First-principles data

| Formula | System | Method | Remark | Result |
|---|---|---|---|---|
| glassy InGaZnO₄ | O atom (bonded to 2 In, 1 Ga and 1 Zn; 2.93 Å from the defect) at an O vacancy (charge +2; the missing O was bonded to 3 In; nearest metals In at 2.1 Å, In at 2.2 Å, In at 2.4 Å, Ga at 3.2 Å and In at 3.3 Å) | r2SCAN meta-GGA | such values missed their lab check; a learned potential made the glass | nuclear quadrupole coupling constant C_Q of ¹⁷O 3.02 MHz; η (EFG) 0.79 |
| gas-phase reaction MoO₂Cl₂ + CH₃CH₂OH → MoO₂(CH₃CH₂O)Cl + HCl | - | transition-state theory with Eckart tunneling on ωB97M-V//ωB97X-D3(BJ) | this method missed its lab check on rates | high-pressure-limit log₁₀(reaction efficiency per collision) at 100 °C -8.8; high-pressure-limit log₁₀(reaction efficiency per collision) at 200 °C -8.2; high-pressure-limit log₁₀(reaction efficiency per collision) at 300 °C -7.8; high-pressure-limit log₁₀(reaction efficiency per collision) at 400 °C -7.4 |